1. ordered Ge0.125Si0.875 (Cm, No. 8), -0.8% biaxial strain in the (001) plane: hybrid DFT (HSE06) volume per atom 20.2 Å³/atom
2. In3Al2Sb5 (I-4m2): DFT (PBEsol) volume per atom 32.3 Å³/atom
3. MgHfPt2 (Fm-3m, No. 225): SCAN+rVV10 volume per atom 16.3 Å³/atom
4. Pb2Hg3Te5 (I-4m2): DFT (PBEsol) volume per atom 39.0 Å³/atom
5. PdIn (Pnma, No. 62): TM volume per atom 17.7 Å³/atom
6. RbYIn2Br6 (R3): DFT (r2SCAN) volume per atom 39.5 Å³/atom
7. AlNbO4 (I41md): DFT (r2SCAN) volume per atom 10.3 Å³/atom
8. InAg2Bi (Pm), at 8 GPa: hybrid DFT (HSE06) volume per atom 20.9 Å³/atom
9. La4N2Te3 (C2/c, No. 15): PET-OMAD-S (machine-learned potential) volume per atom 28.2 Å³/atom
10. ordered Sn0.5Ge0.5N (P63/mmc, No. 194): DFT (r2SCAN) volume per atom 13.5 Å³/atom
11. Sr2HfZrO6 (Cm, No. 8): DFT (r2SCAN) volume per atom 15.2 Å³/atom
12. FeTaF6 (Fm-3m, No. 225), -1% uniaxial strain along [001]: CHGNet 0.3.0 (machine-learned potential) volume per atom 17.0 Å³/atom